{"formula": "SrPt₂Ge₂(001)", "sg": "I4/mmm, #139", "xc": "DFT (r2SCAN)", "surface energy σ [J m⁻²]": 0.97}
{"formula": "Tl₂PtAs₄Se₈(011̄)", "sg": "P1̄, #2", "xc": "r²SCAN+rVV10", "surface energy σ [J m⁻²]": 0.31}
{"formula": "ordered K₀.₈₇₅Na₀.₁₂₅NbO₂F₂(101̄)", "sg": "Pm, #6", "xc": "DFT (r2SCAN)", "surface energy σ [J m⁻²]": 0.41}
{"formula": "Co₃Ni₇(112̄)", "sg": "C2/m, #12", "xc": "DFT (r2SCAN)", "surface energy σ [J m⁻²]": 2.18}
{"formula": "MgV₂B₆(101̄2)", "sg": "R3̄m, #166", "xc": "DFT (r2SCAN)", "surface energy σ [J m⁻²]": 2.94}
{"formula": "BeCd₂ZnAs₈(100)", "sg": "P1̄, #2", "xc": "r²SCAN+rVV10", "surface energy σ [J m⁻²]": 0.52}
{"formula": "HfSnO₃(101̄1)", "sg": "R3m, #160", "xc": "DFT (r2SCAN)", "remark": "may be polar", "surface energy σ [J m⁻²]": 0.98}
{"formula": "ordered K₀.₅Li₀.₅LuO₂(0001)", "sg": "P3̄m1, #164", "xc": "DFT (r2SCAN)", "surface energy σ [J m⁻²]": 0.50}
{"formula": "orthorhombic Zr₃N₄(201)", "xc": "DFT (r2SCAN)", "remark": "may be polar", "surface energy σ [J m⁻²]": 1.92}
{"formula": "ordered Hg₀.₅Zn₀.₅Se(010)", "sg": "Pna2₁, #33", "xc": "DFT (r2SCAN)", "surface energy σ [J m⁻²]": 0.25}
{"formula": "TaNb₂O₆(100)", "sg": "P4₂/mnm, #136", "xc": "DFT (r2SCAN)", "remark": "perhaps lowered by a distortion", "surface energy σ [J m⁻²]": 1.17}
{"formula": "AlGe2Si2As", "sg": "P3m1", "case": "(01-13) surface", "xc": "DFT (r2SCAN)", "remark": "may be polar", "surface energy σ [J m⁻²]": 1.25}
{"formula": "CdGa₂SnP₄(001)", "sg": "P4̄2m, #111", "xc": "r²SCAN+rVV10", "surface energy σ [J m⁻²]": 1.07}
{"formula": "PbTa₂O₆(101)", "sg": "Pnma, #62", "xc": "DFT (r2SCAN)", "surface energy σ [J m⁻²]": 0.71}
{"formula": "AcIn₃(0001)", "sg": "P6₃/mmc, #194", "xc": "r²SCAN+rVV10", "surface energy σ [J m⁻²]": 0.97}
{"formula": "Ta₄C₃SCl(0001)", "sg": "R3m, #160", "xc": "DFT (r2SCAN)", "surface energy σ [J m⁻²]": 0.09}